Crystal, Space group, System, Method, Remark, Result
tetragonal Ag₂BeSiS₄, No. 82, Clᵢ defect, "r2SCAN, against HSE06's band edges", -, "donor level below the CBM 2.13 eV; acceptor level above the VBM 1.25 eV; min(ET − EV, EC − ET) for the deepest defect level 1.25 eV"
LiNbO3-type ZnTiO3, R3c, Cu on Zn's site, "r2SCAN, against HSE06's band edges", -, "donor level below the CBM 2.87 eV; acceptor level above the VBM 2.67 eV; min(ET − EV, EC − ET) for the deepest defect level 1.90 eV"
orthorhombic ZnSn₂O₅, No. 63, Ni_Zn defect, "r2SCAN, against HSE06's band edges", -, "donor level below the CBM 1.50 eV; min(ET − EV, EC − ET) for the deepest defect level 1.24 eV"
monoclinic LuTa₃O₉, No. 11, Naᵢ defect, "r2SCAN, against HSE06's band edges", -, "donor level below the CBM 0.19 eV; min(ET − EV, EC − ET) for the deepest defect level 0.19 eV"
trigonal Mg₄Nb₂O₉, No. 165, Alᵢ defect, "r2SCAN, against HSE06's band edges", -, "donor level below the CBM 0.99 eV; acceptor level above the VBM 4.51 eV; min(ET − EV, EC − ET) for the deepest defect level 1.39 eV"
monoclinic Ba₂Bi₂O₅, No. 14, Mg_Bi defect, "r2SCAN, against HSE06's band edges", -, "donor level below the CBM 2.18 eV; min(ET − EV, EC − ET) for the deepest defect level 0.76 eV; magnesium acceptor ionization energy 0.76 eV"
LuAlO3, Pnma, interstitial Mg, "r2SCAN, against HSE06's band edges", -, "donor level below the CBM 1.07 eV; acceptor level above the VBM 6.89 eV; min(ET − EV, EC − ET) for the deepest defect level 1.83 eV"
Hg2ZnSe3, Cc, interstitial F, "r2SCAN+rVV10, against HSE06's band edges", -, "donor level below the CBM 0.24 eV; acceptor level above the VBM 0.33 eV; min(ET − EV, EC − ET) for the deepest defect level 0.24 eV"
tetragonal CdZnSi₂P₄, No. 82, Hᵢ defect, "r2SCAN, against HSE06's band edges", -, "donor level below the CBM 0.63 eV; min(ET − EV, EC − ET) for the deepest defect level 0.63 eV; acceptor level above the VBM 1.50 eV; formation energy of H_i⁺ at the VBM 0.46 eV"
rhombohedral La₃ScO₆, No. 148, Niᵢ defect, "r2SCAN, against HSE06's band edges", -, "donor level below the CBM 2.56 eV; acceptor level above the VBM 4.79 eV; min(ET − EV, EC − ET) for the deepest defect level 2.56 eV"
rhombohedral Y₃BiO₆, No. 148, Agᵢ defect, "r2SCAN, against HSE06's band edges", -, "donor level below the CBM 2.16 eV; acceptor level above the VBM 1.84 eV; min(ET − EV, EC − ET) for the deepest defect level 1.84 eV"
delta′-SrSiO3, P21/c, Ti on Si's site, "r2SCAN, against HSE06's band edges", -, "donor level below the CBM 5.36 eV; acceptor level above the VBM 5.26 eV; min(ET − EV, EC − ET) for the deepest defect level 1.25 eV"
triclinic CaZnSi₃O₈, No. 2, Mgᵢ defect, "r2SCAN, against HSE06's band edges", -, "donor level below the CBM 2.08 eV; min(ET − EV, EC − ET) for the deepest defect level 2.08 eV"
trigonal Ba₂CaO₃, No. 164, Liᵢ defect, a hydrogen-like model (on r2SCAN's band mass), a hydrogen-like estimate, "donor level below the CBM 0.01 eV; min(ET − EV, EC − ET) for the deepest defect level 0.01 eV"
3C-SiC, -, Nᵢ defect, "r2SCAN, against HSE06's band edges", -, "donor level below the CBM 0.65 eV; acceptor level above the VBM 2.05 eV; min(ET − EV, EC − ET) for the deepest defect level 0.65 eV"
dolomite-type SrSn(BO₃)₂, -, Sᵢ defect, "r2SCAN, against HSE06's band edges", -, "donor level below the CBM 3.94 eV; acceptor level above the VBM 3.72 eV; min(ET − EV, EC − ET) for the deepest defect level 2.05 eV"